Q: What does r2SCAN with HSE06's shift give for amorphous HfO2–Lu2O3–Y2O3 (69.3 mol% HfO2, 19.6 mol% Lu2O3, 11.1 mol% Y2O3) (remark: a learned potential made the glass)?
A: The theoretical E_Tauc is 5.463 eV and the n(633 nm) is 2.042.

Q: What does r2SCAN with HSE06's shift give for amorphous SiO2–MgO–Al2O3 (87.6 mol% SiO2, 9.3 mol% MgO, 3.1 mol% Al2O3) (remark: a learned potential made the glass)?
A: The theoretical E_Tauc is 7.071 eV and the n(633 nm) is 1.490.

Q: What does r2SCAN with HSE06's shift give for amorphous Si63Al21P16 oxide (remark: a learned potential made the glass)?
A: The theoretical E_Tauc is 7.208 eV and the n(633 nm) is 1.473.

Task: estimate the r2SCAN with HSE06's shift result for amorphous Si30Ge29Se22S19 (remark: a learned potential made the glass; this method failed a lab check: Tauc gap, between like materials).
Answer: theoretical E_Tauc 1.042 eV